At the PBE level, CSi₁₂Sn₃ [P3m1, trigonal] shows a volume of 21.2 Å³ per atom. According to MACE-MPA-0 (machine-learned potential), a C₅Hf₂NbTi₂(010) slab [Imm2, orthorhombic] (8.9 Å film) has a surface energy of 1.96 J/m². At the PBE0@PBE level, a film, in (100) orientation, of Al₃As₅Ga₂ (about 8 Å thick ({110} on the underlying cubic axes), with P for the outermost As) shows an electron affinity of 3.59 eV. According to r²SCAN, GaN₄ScY₂ [R-3m, rhombohedral] has a lattice constant a of 3.310 Å and a lattice constant c of 31.64 Å. According to PBE+D3(BJ), a freestanding sheet of NbS₆W₂ [Cm, monoclinic] (1 layer) has a mean distance to the nearest neighbour of 2.418 Å, a height between the outermost atoms of 3.120 Å and a lattice constant a of 5.580 Å. At the Tersoff (force field) level, Ge₇Si [P-43m, cubic] shows a bulk modulus of 78 GPa. According to rigid-ion Morse (force field), Ge₄O₁₆Si₂SnTi [Pmm2, orthorhombic] has a transverse speed of sound in a polycrystal of 4.954 km/s and an elastic Debye temperature of 774.1 K. At the PET-OMAD-S (machine-learned potential) level, the (11-20) surface of HfSiC2 [P3m1] (6.7 Å film) shows a surface energy of 1.63 J/m². At the WC level, Ni₄TiW [C2/m, monoclinic] shows a density of states within about 0.2 eV of the Fermi level of 0.628 states/eV per atom. According to PBEsol, an AlSc₂(10-10) slab [P6₃/mmc, hexagonal] (8.4 Å film) has a density of states within about 0.2 eV of the Fermi level of 1.001 states/eV per atom. According to PBE, a freestanding sheet of GeI₂ has an electron affinity of 3.87 eV. At the HSE06 level, HfO₈TiZr₂ [I-42m, tetragonal] shows a calculated widest gap near the Fermi level of 5.051 eV and a calculated gap between filled and empty levels of 5.051 eV. At the PBEsol level, a neutral Sc-on-Cu antisite (6-fold site) in Cu2ScAlO4 [P2/m] (32-atom cell, from the pure elements) shows a defect formation energy of -1.14 eV. At the MACE-MPA-0 (machine-learned potential) level, a C54 Ge₂Ti(100) slab [Fddd, orthorhombic] (5.0 Å film) shows a surface energy of 1.38 J/m². According to r²SCAN, a Te atom occupying a P lattice site (Te_P) (next to 3 Ga and 1 In) in AsGaIn₂P₂ [P3m1, trigonal] (25% Te) has a lattice constant a of 4.220 Å, a lattice constant c of 10.50 Å, a mean distance from the doped site to its 4 nearest neighbours of 2.782 Å and a change in volume per atom of 9.025 %. According to PBE, Ba₂O₉SnSrZr₂ [Cmmm, orthorhombic] has an energy of formation of -2.91 eV per atom.